DFT results

Li2ZrO3 (space group C2/m)
functional: DFT (r2SCAN)
density ρ: 4.11 g/cm³
E_coh per atom: 5.82 eV atom⁻¹
experimental value: Li2ZrO3 (C2/c): density = 4.15 g/cm³

CaY₂Co₂Ni₇ (space group R3̄m)
functional: DFT (r2SCAN)
density ρ: 7.22 g/cm³
E_coh per atom: 4.57 eV atom⁻¹
electronic DOS g(EF): 0.77 per eV per atom